Calculated properties

With LC-ωPBE-D3(BJ)/SMD//B3LYP-D4, we obtain for the aqueous-phase reaction between H2O2 and Ta(O)(OH)2(NHTa(O)(OH)2) producing Ta(O)(OH)2(NH2) and Ta(O)(OH)2(OOH) (purely implicit solvation in pure water, undissociated molecules at 1 M) (remark: checked against only a few measurements) a Gibbs free energy of reaction at 25 °C of -28.5 kJ/mol. With r2SCAN, we obtain for an O atom (bonded to 3 In and 1 Zn; 2.89 Å from the defect) at an O vacancy (charge +2; the missing O was bonded to 2 In and 2 Zn; nearest metals Zn at 2.3 Å, Zn at 2.4 Å, In at 2.5 Å, In at 2.6 Å and Zn at 2.9 Å) in amorphous indium-zinc oxide (1:3 In:Zn) (remark: not checked against measurements; a learned potential made the glass; without the cell's charged background, about 0.2 eV higher per unit of positive charge; with the core hole its sign may differ) an O 1s XPS binding energy shift (initial-state approximation) referenced to the mean of all O sites in the defect-free film of 0.12 eV and an initial-state chemical shift of the O 1s XPS binding energy from the same atom's defect-free value of 0.06 eV. With PBEsol on r2SCAN geometries, we obtain for vacancy-mediated Cr diffusion in orthorhombic MoN [Pnma, no. 62] (substituting for Mo, with an Mo vacancy partner, cell setting b < c < a) (remark: not checked against measurements; the perfect host can distort, which makes this less sure; activation energies built on it missed their lab check) a diffusion barrier along [010] of 2.54 eV, an upper limit of the migration energy within the (100) plane of 2.88 eV, an upper-bound activation energy for migration in three dimensions of 3.32 eV and a maximum saddle-point energy of the dopant-moving jumps, with the lowest dopant–vacancy pair as zero of 2.05 eV. With HSE06, we obtain for V_Ga near the interface of SiO2 on the polar faces of Al0.25Ga0.75N (0.8 Å into the Al0.25Ga0.75N from interface 1, the metal face, (0001), of Al0.25Ga0.75N against SiO2, at a site bonded to 3 N + 1 O) (remark: one site in one model; includes a wider rearrangement of the stack; this method missed its lab check) an effective Hubbard correlation energy U of the defect at charge +1 of 0.28 eV. With PBEsol, we obtain for diffusion of Zr-site Cu via Zr vacancies in rock-salt ZrN (path: the lowest for long-range travel) (remark: a rival form or path lies close; not checked against measurements) an energy barrier to migration with the cell volume changed hydrostatically by -1.5% of 3.181 eV, an energy barrier to migration with the cell volume changed hydrostatically by +1.5% of 3.075 eV, a minimum hopping barrier among orientations at ε_biaxial = +2% in the (001) plane of 2.848 eV, a lowest migration barrier over all orientations with uniaxial stress along [100] giving -1% strain of 3.106 eV and a lowest migration barrier over all orientations with uniaxial stress along [100] giving +1% strain of 3.074 eV. Calculations on a free-standing (100) film of 6 cation layers cut from θ (C2/m) Al2O3 (indexed on a 11.8 × 2.9 × 5.6 Å cell, 2×1 cell, with 1 × (3 O replaced by 2 N) on each face per 33 Å² cell) with r2SCAN+rVV10 (remark: not checked against measurements) yield a surface energy (mean of both faces, relative to the crystal and free NH3 and H2O at 0 K) of 4.76 J m⁻², an energy relative to the bulk α (corundum, R-3c) phase and free NH3 and H2O at 0 K of 884.1 meV per cation, a relative energy of the source crystal with respect to bulk corundum-type α (R-3c) of 76.9 meV per cation, a ΔE_rxn for the bare film reacting with NH3 to release H2O, per 3 O exchanged for 2 N (negative = exothermic) of 7.657 eV, a vacuum-level difference ΔE_vac between the two sides (absolute value) of 0.00 eV and a change in ionization potential relative to the bare film (from the bulk VBM, averaged over both surfaces) of 1.71 eV. Calculations on an ordered monolayer of the amine C10H6F17N (R-NH2 → RNH2*, R = 1H,1H,2H,2H-perfluorodecyl) on rutile TiO2, clean (110) surface (areal density 2.09 nm⁻², 2-molecule supercell) with rev-vdW-DF2 (remark: sensitive to the slab's thickness) yield a total number of gauche linkages in the tails of 0 per cell, a mean number of adsorbate–substrate bonds of 1 per molecule and a mean molecule–substrate nitrogen–titanium bond distance of 2.27 angstrom. With B2GP-PLYP-D3(BJ)//ωB97X-D3(BJ), we obtain for the gas-phase ion-pair formation e⁻ + Te(SMe)2 → Te(SMe)⁻ + SMe⁺ (rearranged) + e⁻ (remark: not checked against measurements) a thermochemical threshold at 0 K of 8.14 eV. Calculations on intact adsorbed CH3 on Ru(0001) with 1 ML of H in fcc sites (θ = 0.99 nm⁻²) with r2SCAN on r2SCAN+rVV10 geometries (remark: at best metastable, as a reacted form is lower) yield a work function of the adsorbate-covered surface of 4.88 eV. With ωB97M-V//ωB97X-D3(BJ), we obtain for the gas-phase proton-transfer reaction WH2Cl4 + H2 → WH3Cl3 + HCl (remark: this method missed its lab check on transition metals' reaction enthalpies) a ΔHr(T = 298 K) of 19.5 kJ/mol, a reaction Gibbs energy ΔrG at 100 °C and 1 bar of 11.4 kJ/mol, a reaction Gibbs energy ΔrG at 200 °C and 1 bar of 9.4 kJ/mol, a reaction Gibbs energy ΔrG at 300 °C and 1 bar of 7.7 kJ/mol and a reaction Gibbs energy ΔrG at 400 °C and 1 bar of 6.1 kJ/mol. Calculations on the aqueous conversion of [Ti(C2H3O2)2(OH)3]⁻ (distorted octahedral, singlet, ligand bound by 3 carboxyl O) to [TiO(C2H3O2)2(OH)(H2O)2]⁻ (octahedral, singlet, ligand bound by 2 carboxyl O) (balanced by liquid water; ligand, in any protonation state: acetate) with r2SCAN-D4/SMD//B3LYP-D4 with no outer waters (remark: not checked against measurements) yield a standard Gibbs energy change at 25 °C of 17.8 kJ/mol. With PBEsol, we obtain for the band of the bend of OH bonded to two Zn (one mode per cell) at the reacting site after the step O-H* + O-MoO2Cl* → (O)2MoO2* + HCl (earlier: MoO2Cl2 binds at O-H and loses Cl as HCl) on amorphous InGaZnO4 with 6.9 OH/nm² (1.2 nm² surface cell) (remark: such values missed their lab check in r2SCAN+rVV10; one small patch, and a learned potential made the glass; the product may have lower forms) a harmonic vibrational wavenumber ν̃ of 763 1/cm. With RPBE//r2SCAN+rVV10, we obtain for the etch reaction InF3(s) + 2 Hdmae(g) → InF(dmae)2(g) + 2 HF(g) (dmae = 2-dimethylaminoethoxide) of crystalline InF3 [R-3c] (remark: only r2SCAN+rVV10 has a lab check's verdict) an energy of the overall reaction per atom removed of 1.49 eV. With harmonic transition-state theory on optB88-vdW//rev-vdW-DF2, we obtain for BHOC(CH3)(CHC(CH3)(O))* → acac* + BH* on Rh(100) (acac: acetylacetonate) (remark: the same calculation in rev-vdW-DF2 missed its lab check on barriers; a bond is so stretched that an adsorbate may be little more than its pieces; a lower path, on which other bonds change too, may exist; the barrier may be far too high, as the path may not begin at the reactant's lowest pose; further bonds break past the saddle) a log10 of the forward rate constant in s⁻¹ at 200 °C of 4.7, a log10 of the forward rate constant in s⁻¹ at 300 °C of 6.3 and a log10 of the forward rate constant in s⁻¹ at 400 °C of 7.5. Calculations on a Zn atom (bonded to 4 O; 2.22 Å from the defect) at interstitial H (charge -1; as a hydroxyl; nearest metals Zn at 2.2 Å, Zn at 2.3 Å, Zn at 2.4 Å, Zn at 2.5 Å and Zn at 2.8 Å) in amorphous gallium-zinc oxide (1:1 Ga:Zn) with r2SCAN (remark: such values missed their lab check; a learned potential made the glass; metals trap two of the electrons; includes a lasting rearrangement of the glass; the sign means little, as η is near 1) yield a ⁶⁷Zn NQCC (C_Q) of 17.4 MHz and a quadrupolar asymmetry of 0.90. Calculations on an extra Ir atom in amorphous TiSi2O6 (charge 0, mean over cells) with DD-PBE0 on r2SCAN geometries (remark: not checked against measurements; a learned potential made the glass) yield a migration barrier over 10 Å from the lowest-energy site of 2.02 eV. With RPBE on r2SCAN geometries, we obtain for vacancy-mediated Pt diffusion in cubic RuSi [Pm-3m, no. 221] (substitutional on the Si site, paired with V_Si) (remark: the same calculation in r2SCAN missed its lab check; an upper bound) a diffusion activation energy at constant vacancy concentration of 2.35 eV. With rev-vdW-DF2, we obtain for the band of the C-H stretch of CH bonded to two C and Ru (4 modes per cell) at the reacting site after the step Si-H* + Ru(EtCp)(dmpd) → Si-Ru(EtCp)* + Hdmpd (dmpd = 2,4-dimethylpentadienyl) on Si(100)-(2×1), with one H on each dimer atom (1.2 nm² cell) (remark: the product may have lower forms) a harmonic vibrational frequency (intensity-weighted average) of 3131 1/cm. Calculations on a surface Ti atom (bonded to 3 N, and to 2 O of the adsorbate; 0.8 Å above the adsorbate-free surface's top heavy atom) beside intact adsorbed O2 on (111)-oriented TiN with one NH on every N site of the next growth layer (θ = 1.08 nm⁻²) with r2SCAN ΔSCF on r2SCAN+rVV10 geometries (remark: its lab check passed, but had no case like this; an idealized termination; its calibration, in a metal, may not carry over; a bond of the surface opens) yield a binding energy of the Ti 2p3/2 photoemission line (zero at the Fermi level, calibrated using one measured line) of 455.67 eV. With r2SCAN+rVV10, we obtain for one N2 molecule in amorphous CaMgSi2O6 (at one cell's bottleneck, in a ring of 2 Ca, 1 Mg, 4 Si and 7 O atoms, centred 2.17 Å from the nearest atom of the undisturbed glass, closest contact N to O 2.43 Å) (remark: not checked against measurements; a learned potential made the glass; bonds of the glass change) an activation energy for permeation, from the gas phase to the top of the easiest path through the glass of 1.64 eV, an activation energy for diffusion, from the most stable site to the top of the easiest path through the glass of 2.03 eV and a zero-point vibrational energy correction to the permeation barrier height of 0.06 eV. Calculations on a freestanding (0001) thin film (t = 1.78 nm) of hexagonal Re [P63/mmc, no. 194] (8-atomic-layer-thick film) with PBEsol on rescaled r2SCAN geometries (remark: this method missed its lab check on elements' work functions) yield a work function of 5.02 eV. With r2SCAN, we obtain for an In atom (bonded to 5 O at 2.07 to 2.39 Å) in non-crystalline In–Ga–Zn oxide with [In]:[Ga]:[Zn] = 1:2:1 (non-defective cell, melt-quench realization 6) (remark: such values missed their lab check, which had only other elements; a learned potential made the glass) a ¹¹⁵In quadrupole coupling C_Q (eQV_zz/h) of 185 MHz and a quadrupolar asymmetry of 0.68. With HSE06 on r2SCAN+rVV10 geometries, we obtain for Hf0.5Zr0.5O2:Gd (Pca2₁, 12.5% cation-site substitution, 3.12% of O sites vacant for charge balance) (in-plane lattice fixed to the polar phase's (001) plane at 0% biaxial strain, most stable orientation of this phase, one Hf14Zr14Gd4O62 special quasirandom structure) (remark: not checked against measurements) an energy difference from the polar Pca2_1 film, E − E_film(Pca2_1) of 0.0 meV per formula unit. With LAK ΔSCF on r2SCAN geometries, we obtain for an In atom (with a share of the trapped electrons; neighbours O at 2.13, 2.29 and 2.35 Å; nearest metal Zn at 2.95 Å; 1.5 Å from the defect) at an O vacancy (charge 0; the missing O was bonded to 2 In and 2 Zn; nearest metals In at 1.5 Å, Zn at 2.0 Å, In at 2.5 Å, Zn at 2.5 Å and Zn at 3.3 Å) in amorphous In-Zn oxide (In:Zn = 1:5) (remark: not checked against measurements; a learned potential made the glass; includes a lasting rearrangement of the glass) an In 3d XPS binding energy shift vs. the mean over In atoms in the defect-free film of -0.03 eV. Calculations on the band of the Hf-N stretch of N bonded to two C and Hf (mixed with the skeletal bend at N bonded to two C and Hf; N-C stretch of CH2 bonded to C and N; the lower in wavenumber of 2 such; 2 modes per cell) at the reacting site before the step O-H* + O-Hf(NEtMe)3* → (O)2Hf(NEtMe)2* + HNEtMe (earlier: Hf(NEtMe)4 binds at O-H and loses NEtMe as HNEtMe) on amorphous SiO2 with 4.1 OH/nm² (1.5 nm² surface cell) with r2SCAN+rVV10 (remark: not checked against measurements; one small patch, and a learned potential made the glass) yield a surface-normal component of the infrared intensity per cell of 2.8 km/mol. Calculations on the reaction Zr(CH3O)(MeCp)2* → Zr(MeCp)2* + CH3O* on Al-terminated D023-ZrAl3(110) with optB88-vdW//rev-vdW-DF2 (remark: this method puts whole depositions too far uphill) yield a reaction energy for separately adsorbed reactants and products of 0.21 eV. With ωB97M-V/SMD//B3LYP-D4, we obtain for Si-H bond scission in Si(SiH3)F2-H by HF plus H3O⁺ in aqueous solution (model of silicon) (associative route in 1 M pre-associated etchant with 3 extra explicit solvent waters) (remark: this method missed its lab check) a ΔGRC relative to isolated reactants (T = 25 °C) of 31.0 kJ/mol, a free energy of the adduct intermediate relative to the isolated reactants at 25 °C of 35.4 kJ/mol, a free energy of the Si–H cleavage/H-transfer transition state TS2 at 25 °C relative to the reactants at infinite separation of 66.7 kJ/mol and a Gibbs free energy change from the separated reactants to the product complex at 25 °C of -81.9 kJ/mol. With CCSD(T)//ωB97X-D3(BJ), we obtain for the vapor-phase ligand metathesis of Al(CH3)2Cl with GeH4 giving AlH(CH3)Cl and GeH3CH3 (remark: not checked against measurements; its basis overbinds saddles with such heavy atoms, so the barrier is probably too low) an enthalpic barrier at 298 K from infinitely separated reactants along the singlet reaction path of 121.6 kJ/mol. Calculations on cubic AlAs [F-43m, no. 216] (constant hydrostatic P = 8 GPa, tension ∥ [111], other σij relaxed, σ and ε referenced to the state under P alone) with PBEsol yield a σ_true at 1% tensile strain of 1.39 GPa, a σ_true at 2.5% tensile strain of 3.48 GPa, a σ_true at 5% tensile strain of 7.00 GPa, a σ_true at 7.5% tensile strain of 10.5 GPa, a σ_true at 10% tensile strain of 13.9 GPa and a σ_true at 12.5% tensile strain of 17.0 GPa. Calculations on an N atom (bonded to 2 C and Sb, and to Cu of the surface; one of 2 alike) of intact adsorbed Sb(NMe2)3 on bare Cu(111) (coverage 1.14 per nm²) with r2SCAN on r2SCAN+rVV10 geometries yield a ground-state Bader charge of N of -1.18 e, an atoms-in-molecules (AIM) charge on N with the core vacancy present and its charge counted of -1.18 e and an adsorbate's uptake of Bader electrons in response to core ionisation (overstates the charge transfer) of 0.71. Calculations on a nearest-neighbor Ga_Zr–C_O pair in monoclinic ZrO2 [P21/c, no. 14] (charge +2, spin 1/2, on the O site with 3 Zr at a mean 2.09 Å, about C1 symmetry, nucleus: Zr with 7 O at 2.05 to 2.28 Å, 3.11 Å from the atom with the most spin) with DD-PBE0 on HSE06 geometries yield an e²qQ/h (⁹¹Zr) of -21.1 MHz and a ∫(ρ↑ − ρ↓) dV over the atom's Voronoi cell of 0.007 electrons. With TASK, we obtain for a near-interface hydrogen interstitial in SiO2/4H-SiC(1-100) (within amorphous SiO2, 5.6 Å off interface 2, attached to 1 O in charge state q = +1, to 1 O in charge state q = -1) (remark: one site in one model; shallow levels aren't counted; includes a wider rearrangement of the stack; its rebonding leaves an atom further out short of a bond; involves a charge that breaks a bond of the interface's own; the H stays a proton, with its electrons on the stack's own atoms; its depth differs with its charge) a lowest-formation-energy charge state with the Fermi level at the valence band edge of 4H-SiC of 1 e and a stable charge state at the CBM of 4H-SiC of -1 e.